First-principles data

According to LDA (VWN), Pt_Ru (site 1 of 2) in ordered Hf0.5Zr2.5Ru2 (space group P4/mmm) (with 25% platinum) has a density of states within about 0.4 eV of the Fermi level of 0.733 states/eV per atom.

According to DFT-PBEsol, Si_Al (site 2 of 2) in Al1 Ga1 In1 Sb3 (space group P3m1) (with 25% silicon) (remark: doubtful) has a net spin moment of the cell of 0.119 μB and a largest spin moment on one atom of 0.040 μB.

At the vdW-DF-C09 level, MgPd2Ga (space group P4/mmm) shows a density of states within about 0.4 eV of the Fermi level of 0.399 states/eV per atom.

According to DFT-PBEsol, TiNbNi2Zn2 (space group P-3m1) has a lowest optical phonon at the zone centre (negative if imaginary) of 105.2 cm⁻¹.